Simulation summary

gray arsenic (at p = 0.5 GPa) was studied in HSE06+D3(BJ), where its DOS within ~0.2 eV of E_F equals 0.037 states/eV per atom. orthorhombic AlIn3ScN5 (Imm2) (+2% (001) biaxial strain) was studied in r²SCAN+SOC, where its theoretical band-gap energy equals 0.90 eV. Within GGA-PBEsol, monoclinic H6InGaN2F6 (Cm) (-2% (001) biaxial strain) (remark: doubtful) is found to have a reciprocal of the direction-averaged inverse hole effective mass of 4.048 m₀. BaMnNiP2 (I-4m2) (+3% shear strain between [001] and [100]) was studied in vdW-DF2, where its DOS within ~0.2 eV of E_F equals 0.663 states/eV per atom, its total energy per atom referenced to zero strain equals 2.003 meV atom⁻¹ and its tangential stress equals 1.071 GPa. monoclinic Sn4Ge2S3Te3 (P2/m) was studied in TASK, where its theoretical band-gap energy equals 0.00 eV. MgFe6As4 (P-6m2) was studied in r2SCAN meta-GGA, where its DOS within ~0.4 eV of E_F equals 0.764 states/eV per atom, its spin polarization near the Fermi level equals -45.48 % and its maximum atom-resolved spin moment equals 2.374 μ_B. monoclinic Ni8Co3 (C2/m) was studied in r2SCAN meta-GGA, where its magnetic moment per atom equals 1.01 μB per atom. Ir2PdSi2 (P4/mbm) (on the lattice of Co2PdSi2) was studied in rMS-RPBEl, where its DOS within ~0.2 eV of E_F equals 0.272 states/eV per atom.